Calculations on an In atom (neighbours O at 2.01, 2.03, 2.07 and 2.10 Å; nearest metal Ga at 3.30 Å; 4.75 Å from the defect) at an O vacancy holding one H (charge 0; as H on metal; the missing O was bonded to 2 In and 1 Ga; nearest metals Ga at 1.7 Å, In at 2.7 Å, Zn at 3.3 Å, Ga at 3.3 Å and In at 3.4 Å) in amorphous InGaZnO4 of low density (4.75 g/cm³) with LAK on r²SCAN geometries (remark: a learned potential made the glass) yield an atomic s spin population ρ_s in the PAW sphere of 0.002 electrons, a p-projected spin density integrated over the atomic PAW sphere of 0.000 electrons and a net spin of d character in the atom's projector augmented-wave sphere of 0.000 electrons.
Calculations on an O atom (neighbours Ga at 1.82 Å (which has 3 O), Zn at 1.98 Å (4 O), In at 2.11 Å (5 O); 3.37 Å from the defect) at an O vacancy (charge +1; the missing O was bonded to 1 In, 1 Ga and 1 Zn; nearest metals Ga at 1.9 Å, Zn at 2.3 Å, In at 2.6 Å, Zn at 3.0 Å and In at 3.5 Å) in amorphous In-Ga-Zn oxide (In:Ga:Zn = 4:2:3) with HSE06 on r²SCAN geometries (remark: a learned potential made the glass; it may ionize in a larger cell; this form is never the stable one in HSE06) yield an atomic s spin population ρ_s in the PAW sphere of 0.006 electrons and a p-projected spin density integrated over the atomic PAW sphere of 0.054 electrons.
With HSE06 on r²SCAN geometries, we obtain for an In atom (neighbours O at 2.13, 2.17, 2.20, 2.33, 2.39, 2.46 and 2.57 Å; nearest metal Ga at 3.19 Å; 4.17 Å from the defect) at an O vacancy (charge +1; the missing O was bonded to 1 In, 1 Ga and 1 Zn; nearest metals Ga at 1.6 Å, In at 2.0 Å, Zn at 2.4 Å, Zn at 3.2 Å and Zn at 3.3 Å) in In-Ga-Zn oxide (amorphous, 1:1:2 metal atomic ratio) (remark: a learned potential made the glass; this form is never the stable one in HSE06) an atomic s spin population ρ_s in the PAW sphere of 0.003 electrons, a p-projected spin density integrated over the atomic PAW sphere of 0.000 electrons and a net spin of d character in the atom's projector augmented-wave sphere of 0.000 electrons.
With r2SCAN, we obtain for an H atom (neighbours Zn at 1.81 Å (which has 5 O), Zn at 1.83 Å (4 O); nearest O at 2.18 and 2.52 Å) with the most spin in its sphere at interstitial H (charge 0; as H on metal; nearest metals Zn at 1.8 Å, Zn at 1.8 Å, Ga at 2.9 Å, Ga at 2.9 Å and Zn at 3.2 Å) in In-Ga-Zn oxide (amorphous, 1:3:6 metal atomic ratio) (remark: a learned potential made the glass; the structure isn't a minimum in HSE06; this form is never the stable one in HSE06) an atomic s spin population ρ_s in the PAW sphere of 0.210 electrons.
With LAK on r²SCAN geometries, we obtain for an H atom (neighbours Zn at 1.63 Å (which has 3 O), Zn at 1.76 Å (4 O); nearest O at 2.37 and 2.42 Å) at interstitial H (charge 0; as H on metal; nearest metals Zn at 1.6 Å, Zn at 1.8 Å, Zn at 2.4 Å, Zn at 3.2 Å and Zn at 3.3 Å) in In-Ga-Zn oxide (amorphous, 5:1:6 metal atomic ratio) (remark: a learned potential made the glass; the structure isn't a minimum in HSE06; this form is never the stable one in HSE06) an atomic s spin population ρ_s in the PAW sphere of 0.076 electrons.
Calculations on an O atom (neighbours Ga at 1.83 Å (which has 4 O), Ga at 1.88 Å (4 O), Ga at 1.94 Å (3 O); 2.7 Å from the defect) at an O vacancy (charge +1; the missing O was bonded to 3 Ga; nearest metals Ga at 1.8 Å, Ga at 1.9 Å, Ga at 2.9 Å, Zn at 3.7 Å and Ga at 3.7 Å) in amorphous Ga-Zn-O with Ga:Zn = 5:1 with r2SCAN (remark: a learned potential made the glass; this form is never the stable one in HSE06) yield an atomic s spin population ρ_s in the PAW sphere of 0.010 electrons and a p-projected spin density integrated over the atomic PAW sphere of 0.043 electrons.
Calculations on an In atom (neighbours O at 2.13, 2.14, 2.19, 2.19, 2.27 and 2.37 Å; nearest metal Zn at 2.87 Å; 4.28 Å from the defect) at an O vacancy (charge +1; the missing O was bonded to 1 In and 2 Zn; nearest metals Zn at 1.8 Å, In at 2.0 Å, Zn at 2.3 Å, Zn at 3.4 Å and Zn at 3.5 Å) in amorphous In-Zn-O with In:Zn = 1:1 with LAK on r²SCAN geometries (remark: a learned potential made the glass; this form is never the stable one in HSE06) yield an atomic s spin population ρ_s in the PAW sphere of -0.001 electrons, a p-projected spin density integrated over the atomic PAW sphere of -0.002 electrons and a net spin of d character in the atom's projector augmented-wave sphere of 0.000 electrons.
With HSE06 on r²SCAN geometries, we obtain for an In atom (neighbours O at 2.09, 2.12, 2.14, 2.19 and 2.23 Å; nearest metal Zn at 2.98 Å; 2.37 Å from the defect) at an O vacancy holding one H (charge 0; as H on metal; the missing O was bonded to 2 In and 2 Zn; nearest metals Zn at 2.0 Å, In at 2.1 Å, In at 2.4 Å, Zn at 3.0 Å and Zn at 3.1 Å) in amorphous In-Zn oxide (In:Zn = 1:3) (remark: a learned potential made the glass; this form is never the stable one in HSE06) an atomic s spin population ρ_s in the PAW sphere of -0.001 electrons, a p-projected spin density integrated over the atomic PAW sphere of -0.001 electrons and a net spin of d character in the atom's projector augmented-wave sphere of 0.000 electrons.
With r2SCAN, we obtain for an O atom (neighbours Ga at 1.86 Å (which has 3 O), Zn at 2.01 Å (4 O), Zn at 2.04 Å (4 O), Zn at 2.05 Å (4 O); 2.9 Å from the defect) at an O vacancy (charge +1; the missing O was bonded to 2 Ga and 1 Zn; nearest metals Ga at 1.6 Å, Zn at 2.0 Å, Ga at 2.9 Å, Zn at 3.0 Å and Ga at 3.4 Å) in amorphous Ga-Zn-O with Ga:Zn = 1:5 (remark: a learned potential made the glass; this form is never the stable one in HSE06) an atomic s spin population ρ_s in the PAW sphere of 0.006 electrons and a p-projected spin density integrated over the atomic PAW sphere of 0.058 electrons.
Calculations on a Ga atom (neighbours O at 1.77, 1.87, 1.89 and 1.93 Å; nearest metal Ga at 2.79 Å; 2.26 Å from the defect) at an O vacancy (charge +1; the missing O was bonded to 2 Ga and 1 Zn; nearest metals Zn at 1.9 Å, Ga at 2.1 Å, Ga at 2.3 Å, Ga at 3.2 Å and Zn at 3.2 Å) in amorphous Ga-Zn-O with Ga:Zn = 1:1 with r2SCAN (remark: a learned potential made the glass; it may ionize in a larger cell; this form is never the stable one in HSE06) yield an atomic s spin population ρ_s in the PAW sphere of 0.005 electrons, a p-projected spin density integrated over the atomic PAW sphere of 0.001 electrons and a net spin of d character in the atom's projector augmented-wave sphere of 0.003 electrons.
With HSE06 on r²SCAN geometries, we obtain for an O atom (neighbours Ga at 1.84 Å (which has 3 O), Ga at 1.94 Å (5 O), Ga at 2.04 Å (5 O); 3.88 Å from the defect) at an O vacancy holding one H (charge 0; as H on metal; the missing O was bonded to 3 In and 1 Ga; nearest metals Ga at 1.8 Å, In at 2.2 Å, In at 2.4 Å, In at 2.8 Å and Ga at 3.0 Å) in amorphous In-Ga-O with In:Ga = 1:2 (remark: a learned potential made the glass; this form is never the stable one in HSE06) an atomic s spin population ρ_s in the PAW sphere of 0.008 electrons and a p-projected spin density integrated over the atomic PAW sphere of 0.079 electrons.
With HSE06 on r²SCAN geometries, we obtain for a Ga atom (neighbours O at 1.89, 1.93, 1.98 and 2.18 Å; nearest metal Ga at 2.68 Å; 5.16 Å from the defect) with the most spin in its sphere at an O vacancy holding one H (charge 0; as H on metal; the missing O was bonded to 2 Ga; nearest metals Ga at 1.8 Å, Ga at 2.5 Å, Zn at 2.7 Å, Ga at 2.8 Å and Zn at 3.0 Å) in In-Ga-Zn oxide (amorphous, 1:4:1 metal atomic ratio) (remark: a learned potential made the glass; this form is never the stable one in HSE06) an atomic s spin population ρ_s in the PAW sphere of 0.144 electrons, a p-projected spin density integrated over the atomic PAW sphere of 0.096 electrons and a net spin of d character in the atom's projector augmented-wave sphere of 0.008 electrons.